Computed values

1. Cr4ZnC2P in P-6m2: vdW-DF-cx DOS near E_F (about ±0.4 eV) 0.941 states/eV per atom